DFT results

wurtzite Al0.75Sc0.25N with 2.08% Ca and 2.08% Si on the cation sublattice, zero stress, one Al34Sc12SiCaN48 special quasirandom structure (SQS)
functional: HSE06 hybrid DFT
ε11^S (static, ⊥ c): 9.02
low-frequency dielectric constant for E ∥ c, clamped cell: 11.91

amorphous InGaZnO4, O atom (bonded to 2 In, 1 Ga and 1 Zn at 1.86 to 2.51 Å), defect-free, quenched sample 4
functional: r2SCAN meta-GGA
remark: such values missed their lab check; a learned potential made the glass
¹⁷O quadrupolar coupling constant C_Q: -2.89 MHz
asymmetry parameter of the nuclear quadrupole interaction: 0.54

amorphous oxide with a metal composition of In:Ga:Zn = 4:1:1, O atom (bonded to 2 In, 1 Ga and 1 Zn; 3.91 Å from the defect) at an O vacancy holding two H (charge +2; as one H on metal and a hydroxyl; the missing O was bonded to 3 In and 1 Zn; nearest metals Zn at 1.9 Å, In at 2.1 Å, In at 2.2 Å, In at 2.4 Å and In at 3.6 Å)
functional: r2SCAN meta-GGA
remark: such values missed their lab check; a learned potential made the glass
¹⁷O quadrupolar coupling constant C_Q: 1.84 MHz
asymmetry parameter of the nuclear quadrupole interaction: 0.70

*SiCl3CH3 → *CH3 + *SiCl3 on the Si-terminated (110) facet of Mo3Si
functional: rev-vdW-DF2
remark: this method missed its lab check; only an estimate, as no saddle converged; further bonds break past the saddle
transition-state energy relative to the adsorbed reactant: 1.32 eV
apparent activation energy relative to the gas-phase reactant: 0.84 eV

gas-phase reaction TiCp(OMe)3 → Ti(OMe)3 + Cp
functional: a collision-limit estimate on ωB97M(2)//PBE0-D3(BJ)
remark: not checked against measurements
log10 of an upper bound on the high-pressure rate constant in s⁻¹ at 200 °C: -11.7
log10 of an upper bound on the high-pressure rate constant in s⁻¹ at 300 °C: -5.8
log10 of an upper bound on the high-pressure rate constant in s⁻¹ at 400 °C: -1.7

the reaction CF2CO* → CFCO* + F* on Ru(0001)
functional: optB88-vdW//rev-vdW-DF2
remark: not checked against measurements
reaction energy for separately adsorbed reactants and products: -0.70 eV

Cu native-oxide surrogate, Cu2O(100) with 5.6 bridging OH per square nanometer, tricarbonyl(trimethylenemethane)ruthenium adsorbed on a full inhibitor layer of aniline (bound by aniline + OH* → C6H6N* + H2O; 4.2 per nm²), supercell area of 1.43 nm²
functional: rev-vdW-DF2//r2SCAN+rVV10
remark: not checked against measurements
molecular E_ads, negative for exothermic adsorption: -0.43 eV

(3 NH2 + 1 NH3) per 4 top Al atoms on AlN(0001), reaction RuCpEt(CO)2 → Ru(C5H5)Et(CO)* + CO (RuCpEt(CO)2 = dicarbonyl(cyclopentadienyl)(ethyl)ruthenium), in-plane cell area 1.00 nm², pressure of the gas 10 Pa
functional: transition-state theory on HSE06-D3(BJ)//r2SCAN+rVV10
remark: not checked against measurements; the polar slab has an unscreened field
Arrhenius activation energy for desorption of the gaseous product at 250 °C: 0.12 eV
log10[k_des(product) (s⁻¹)] at 250 °C: 12.4